Sc2Ru3Al in Cmmm, (100) surface, 6.5 Å film; HSE (remark: doubtful); average DOS within approximately ±0.2 eV of the Fermi level: 0.487 states/eV per atom
VIrCuGa in F-43m, (110) surface, 6.3 Å film; GGA-PBEsol; average DOS within approximately ±0.2 eV of the Fermi level: 0.937 states/eV per atom
monoclinic In6Ga2Bi(010) in C2/m, 9.4 Å film; OFR2 (remark: doubtful); average DOS within approximately ±0.2 eV of the Fermi level: 0.456 states/eV per atom
SnGeTe3 in P-31m; HISS; average DOS within approximately ±0.2 eV of the Fermi level: 0.309 states/eV per atom